According to r²SCAN+U, Ni3Mn2Ti(PO4)6 [P1] has a mean Bader charge (Ni) of 1.48 e, a mean Bader charge (Mn) of 1.94 e, a mean Bader charge (Ti) of 2.46 e, a mean Bader charge (P) of 3.89 e and a mean Bader charge (O) of -1.42 e.
According to r2SCAN meta-GGA, ThTiSi3 [P63/mmc] has a mean Bader charge (Th) of 1.78 e, a mean Bader charge (Ti) of 1.18 e and a mean Bader charge (Si) of -0.99 e.
At the r2SCAN meta-GGA level, barite-type europous sulfate shows a mean Bader charge (Eu) of 1.71 e, a mean Bader charge (S) of 4.08 e and a mean Bader charge (O) of -1.45 e.
At the r²SCAN+rVV10 level, BeB2H6 [#72] shows a mean Bader charge (Be) of 1.70 e, a mean Bader charge (B) of 1.03 e and a mean Bader charge (H) of -0.63 e.